First-principles data

Task: estimate the DFT-r2SCAN result for Be₂HgZnTeSe₃ (space group No. 8).
Answer: minimum first-shell distance around Be 2.244 Å and longest Be bond length in the first coordination shell 2.513 Å

Q: What does DFT-HSE06 give for beryllium diphosphide (space group No. 14)?
A: The minimum first-shell distance around Be is 2.121 Å and the longest Be bond length in the first coordination shell is 2.225 Å.